1. Ga₃AlP₂As₂ (Amm2, orthorhombic): DFT-LDA calculated band gap 1.08 eV
2. AgHgSc₂Au₄Si₄ (Imm2, orthorhombic): DFT-LDA calculated band gap 0.00 eV
3. CsRbPdH4 (P-4n2): DD-r2SCANH+SOC calculated band gap 5.95 eV
4. VPd₅Zn (P4/mmm, tetragonal): SG4 calculated band gap 0.00 eV
5. In₃Al₂NAs₄ (R3m, rhombohedral), in the In₃Al₂NP₄ lattice: HSE06 hybrid DFT calculated band gap 0.00 eV
6. Mg5ZnTe6 (P-31m): HSE06 hybrid DFT calculated band gap 0.52 eV
7. rock-salt NbC (Fm3̄m, cubic), +0.75% [111] uniaxial strain: HSE06 hybrid DFT calculated band gap 0.00 eV; vs observed: unstrained NbC (NaCl type, Fm-3m): band gap 0 eV (a metal, no gap)
8. CsKAuP (P2₁/m, monoclinic): DD-PBE0 calculated band gap 1.68 eV
9. HfPdPb (F-43m): r2SCAN0 calculated band gap 1.15 eV
10. AsS₂ (C2/m, monoclinic): HSEsol calculated band gap 1.57 eV
11. CoIrAg (I4mm): PBEsol+DMFT calculated band gap 0.00 eV
12. MgCdHg₃S₅ (R3m, rhombohedral): M06-2X calculated band gap 3.50 eV
13. zinc-blende GaSb (F4̄3m, cubic): PBE0 calculated band gap 1.37 eV; vs observed: band gap 0.68 eV (300 K)
14. SiSn (Pmma, orthorhombic), P = 8 GPa: vdW-DF2 calculated band gap 0.00 eV
15. Ga4PBi3 (R3m): EV93 calculated band gap 0.00 eV
16. BaZnS₂O₈ (R3̄, rhombohedral): HSE06 hybrid DFT calculated band gap 7.41 eV
17. W2CoIrNi2Si6 (Fmm2): SG4 calculated band gap 0.00 eV
18. CaZnCu (P4/nmm, tetragonal): HSE06 hybrid DFT calculated band gap 0.00 eV
19. Ta₂Ni₂Sn (Cmmm, orthorhombic): r2SCAN-L calculated band gap 0.00 eV
20. Sc₂B₂AlN₅ (R3m, rhombohedral): GGA-PBEsol calculated band gap 0.15 eV
21. PtTe₅ (P2/m, monoclinic): HSE06 hybrid DFT calculated band gap 0.00 eV
22. SnGe₃O₈ (Immm, orthorhombic): r2SCAN0 calculated band gap 4.91 eV
23. Sr₂TaNbF₁₄ (Pm, monoclinic), biaxially strained by +1.5% in the (001) plane, cell otherwise fixed: r2SCANh calculated band gap 6.49 eV
24. Ba3LaO4 (C2/m): HSE06 hybrid DFT calculated band gap 0.00 eV